Calculated properties

Crystal & System & Method & Remark & Electron affinity (EA) [eV] \\
\hline
SnHgSe2 & isolated sheet & HISS & doubtful & 4.30 \\
Pb2Bi2S5 & isolated sheet & sX-LDA & - & 5.54 \\
BSe & isolated sheet, two layers, turned 180°, Se over Se & N12-SX & - & 2.50 \\
Ge2SeTe & sheet & r2SCAN+rVV10 & doubtful & 3.51 \\